Calculated properties

According to RPBE, the (110) surface of GaIn3Te4 [I-42m] (remark: relaxed again to a volume 9% larger than its try's) has a RPBE-calculated hydrogen adsorption energy ΔE_H* of 0.93 eV, a RPBE-calculated sulfur adsorption energy ΔE_S* of 0.44 eV and a ΔE_H* − ΔE_S* (RPBE) of 0.49 eV.
At the RPBE level, the (10-10) surface of Ba5Co5O14 [P-3m1] shows a RPBE-calculated hydrogen adsorption energy ΔE_H* of -1.44 eV.
At the RPBE level, the (001) surface of AcNbO4 [I41/a] shows a RPBE-calculated hydrogen adsorption energy ΔE_H* of 1.52 eV.
At the RPBE level, the (01-15) surface of Hf2N2Zr [R-3m] shows a RPBE-calculated hydrogen adsorption energy ΔE_H* of -1.218 eV.